First-principles data

Within PET-OMAD-S (machine-learned potential), BaBiBrMg (R-3m) is found to have a volume per atom of 34.8 Å^3/atom.

GaAl3N4 (P-43m) was studied in r²SCAN, where its lowest ω_opt(Γ) (< 0 if imaginary) equals 247.2 cm^-1, its Tr(κL)/3 at room temperature equals 127.2 W m⁻¹ K⁻¹ and its isotopically pure lattice thermal conductivity κ_pure at room temperature, averaged over x, y and z equals 133.7 W m⁻¹ K⁻¹.

HfLuNZr2 (P4/mmm) was studied in GGA-PBEsol, where its volume per atom equals 18.7 Å^3/atom.

FeRbS2 (C2/c) (cell parameters taken from RbFeSe2) was studied in GGA-PBEsol, where its magnetization M equals 0.00 μ_B/atom.

Within HSE, Ag4V3 (P6/mmm) is found to have a volume per atom of 15.5 Å^3/atom.

Within GGA-PBEsol, O4SbSc (C2/m) is found to have a Voigt–Reuss–Hill shear modulus of 51.16 GPa, a Hill-averaged Young's modulus of 137.6 GPa, an isotropic Poisson ratio (VRH) of 0.345, an aggregate compressional wave velocity VP of 6.821 km s⁻¹ and a vt (polycrystal) of 3.318 km s⁻¹.

SrPb2SiCl2 (C2/m) was studied in HISS, where its volume per atom equals 32.5 Å^3/atom.

Sc2SeTe3Zn (P1) was studied in r²SCAN, where its volume per atom equals 33.6 Å^3/atom.